With B2GP-PLYP-D3(BJ)//ωB97X-D3(BJ), we obtain for the gas-phase dissociation nacnac → CH3NCCHC(CH3)NCH3 + CH3 (parent molecule: the neutral radical of the N,N'-dimethyl-2,4-pentanediiminato ligand) (remark: not checked against measurements; spin-contaminated) a bond dissociation energy at 0 K of 1.46 eV. With CCSD(T)//ωB97X-D3(BJ), we obtain for the gas-phase ion-pair formation e⁻ + GaMeI2 → GaMeI⁺ + I⁻ + e⁻ (remark: not checked against measurements) a thermochemical threshold energy at 0 K of 6.82 eV. With LAK on r2SCAN geometries, we obtain for Sn-doped InGaZnO4 (R3m, 11.1% of In sites substituted, 1.4×10²¹ cm⁻³) (layered Ga/Zn ordering, periodically repeated neutral impurities, r2SCAN lattice of the pure host crystal, spin-orbit coupling not included) (remark: the same calculation in HSE06 missed its lab check) an optical effective mass along c (undoped host with as many electrons in rigid bands) of 0.518 m_e and an optical effective mass perpendicular to c (undoped host with as many electrons in rigid bands) of 0.444 m_e. With LAK on r2SCAN geometries, we obtain for an O atom (bonded to 4 Zn; 3.50 Å from the defect) at an O vacancy holding two H (charge +2; as one H on metal and a hydroxyl; the missing O was bonded to 1 In and 3 Zn; nearest metals Zn at 1.9 Å, Zn at 2.0 Å, Zn at 2.4 Å, In at 2.6 Å and Ga at 3.1 Å) in amorphous indium gallium zinc oxide with an atomic ratio of In:Ga:Zn = 1:1:4 (remark: such values missed their lab check; a learned potential made the glass) a quadrupole coupling C_Q of ¹⁷O of -3.55 MHz. Calculations on the reaction Ru(acac)3* + O* → Ru(acac)2* + CH3C(O)2CHC(CH3)O* on Ru(10-15) (acac: acetylacetonate) with harmonic transition-state theory on rev-vdW-DF2 (remark: this method missed its lab check on barriers; the saddle is only one stage's, and another may be higher; the barrier may be far too high, as the path may not begin at the reactant's lowest pose; DFT didn't follow the whole path) yield a log10 of the forward rate constant in s⁻¹ (200 °C, per site at unit coverages) of -10.3, a log10 of the forward rate constant in s⁻¹ (300 °C, per site at unit coverages) of -6.4, a log10 of the forward rate constant in s⁻¹ (400 °C, per site at unit coverages) of -3.7 and a log10 of the backward rate constant in s⁻¹ (300 °C, per site at unit coverages) of -12.5. Calculations on boron-doped Si3Ge (P-4m2) containing 2.5×10²⁰ cm⁻³ of substitutional B_Ge (2.08% of that sublattice) (atomically ordered alloy, neutral dopants on a regular lattice, r2SCAN cell of the dopant-free crystal, SOC off) with TASK on r2SCAN geometries (remark: the same calculation in HSE06 missed its lab check) yield an optical effective mass of the holes of 0.288 m_e and a unscreened plasma energy of 1.10 eV. With r²SCAN, we obtain for Ag (#225) (pure shear stress on the (111) plane in the [11-2] direction) a volume change (at 1.4% shear strain) of 0.0 %, a volume change (at 3.5% shear strain) of 0.0 %, a volume change (at 7% shear strain) of 0.1 %, a volume change (at 10.5% shear strain) of 0.2 %, a volume change (at 12.2% shear strain) of 0.3 % and a volume change (at 14% shear strain) of 0.4 %. With BEEF-vdW on rev-vdW-DF2 geometries, we obtain for an ordered monolayer of the aminosilane C22H49NSi (O-H* + R-SiMe2(NMe2) → O-SiMe2R* + HNMe2, R = octadecyl) on α-Al2O3(0001) (hydroxylated, 15.3 μ-OH/nm²) (coverage 2.04 molecules nm⁻², 2 per surface cell) (remark: not checked against measurements) a reaction energy per molecule (from the uncoated surface and the gas, negative if favourable) of -1.20 eV. With r2SCAN+rVV10, we obtain for the anatase polymorph of TiO2 with substitution of 1 Ti by B and 1 O by F in every 8 formula units (relaxed to zero stress, lowest-energy configuration sampled) (remark: this method missed its lab check; these methods wrongly put other TiO2 phases below rutile) an energy relative to the rutile phase of 44.7 meV per formula unit. Calculations on polar orthorhombic (Pca21) Hf0.5Zr0.5O2 with Ce on 6.25% of the cation sites ((001) film at +2% biaxial strain, one quasi-random Hf15Zr15Ce2O64 cell, uniform polarization reversal through the tetragonal structure) with r2SCAN+rVV10 (remark: not checked against measurements; the tetragonal structure is no minimum here, so the path may pass by others) yield a switching barrier of 53.3 meV per formula unit, an energy of the reversed state relative to the start, with the dopants left in place of 3.0 meV per formula unit and a spontaneous polarization (half the charge switched along c) of 43.8 μC/cm². Calculations on the reaction [C5H7O2]* + MoCl5 → Cl* + [C5H7O2]MoCl4* at a full inhibitor layer of acetylacetone (enol) (bound by Hacac → C5H7O2* + ½ H2; 2.7 per nm²) on clean (0001) surface of cobalt (10 Pa gas pressure, 1.47 nm² cell) with transition-state theory on optB88-vdW//r2SCAN+rVV10 (remark: not checked against measurements; each molecule is taken to wait as the bound ion; from a constrained structure, not a true saddle; the adsorbed precursor is ionized, so this holds only at about one per cell; the product can fall back, so it assumes a further step that takes 1 s; the rate leaves out the wait in a deeper state, so may be far too fast; the top may be a constrained point on the way into the layer; with estimated vibrations) yield a log10 of the net rate per site in s⁻¹, ignoring competing reactions (250 °C) of -8.0, a log10 of the net rate per site in s⁻¹, ignoring competing reactions (400 °C) of -4.6 and a log10 of the net rate per site in s⁻¹, ignoring competing reactions (550 °C) of -5.6. With r²SCAN, we obtain for Cl substituting for Al at the coincidence interface of Al-terminated θ-CuAl2(001) with TiN(001) (most stable site, one solute atom per 0.72 nm², matched at 1:4 surface cells, rotated by 0°, TiN strained by 0.3% and 0.3%) (remark: an idealized interface, with no sites tried inside the TiN) a shortest Cl-Al distance from the solute of 2.53 Å, a shortest Cl-Ti distance from the solute of 2.58 Å, a shortest Cl-Cu distance from the solute of 2.80 Å, a shortest Cl-N distance from the solute of 2.80 Å, a Bader charge of the Cl solute of -0.93 e and a Voronoi volume of the Cl solute of 18.7 Å³. With scalar-relativistic CCSD(T), we obtain for a single gas-phase pair of neutral Li and Mg atoms (lowest state found, classical two-body scattering using the repulsive portion of V(R), COM collision energy) (remark: not checked against measurements) a momentum-transfer cross section (at 100 eV) of 1.31 Å², a momentum-transfer cross section (at 300 eV) of 0.594 Å², a momentum-transfer cross section (at 1000 eV) of 0.184 Å² and a momentum-transfer cross section (at 3000 eV) of 0.0557 Å². Calculations on an N atom (in C12H33N4Ti; bonded to H, 2 C and Ti) of reacted Ti(NEtMe)4 (turned into C12H33N4Ti (with H from the slab, on O)) on α-cristobalite SiO2(101) with 4.9 single silanols per nm² (coverage 0.61 per nm²) with PBEsol ΔSCF on r2SCAN+rVV10 geometries (remark: its lab check passed, but had no case like this; other products may be lower) yield a core-level N 1s binding energy (from the vacuum level of the adsorbate-free surface, calibrated to one measured line) of 405.16 eV. Calculations on the gas-phase reaction Al(N(CH3)2)(CH3)2 → Al(CH3)2 + N(CH3)2 with ωB97M-V//PBE0-D3(BJ) (remark: not checked against measurements) yield a reaction enthalpy at 298 K of 405.5 kJ/mol. Calculations on the recoil ejection of OH from the surface of hydroxylated monoclinic HfO2(-111), with 2.3 terminal OH and 2.3 bridging OH per nm² (single 6.542 eV recoil event, entire OH fragment knocked perpendicularly away from the surface, initially held by 1 O–Hf bond with its O atom 0.57 Å lower than the highest atom, lateral cell area 1.31 nm², 0 K) with r2SCAN molecular dynamics yield a greatest force pulling the OH back of 3.09 eV/Å, a rise of the OH at the greatest force of 0.54 Å, an angle of its flight from the normal (as the OH comes clear) of 10 degrees, a kinetic energy of its lateral motion (as the OH comes clear) of 0.04 eV, a kinetic energy of its rotation and vibration (as the OH comes clear) of 0.01 eV and a kinetic energy of the slab (as the OH comes clear) of 0.23 eV.